First-principles data

* rutile iridium oxide: DFT (PBEsol) net spin moment 0.0 μB/atom
* InPtSi2 (P-1, No. 2): r2SCAN meta-GGA net spin moment 0.0 μB/atom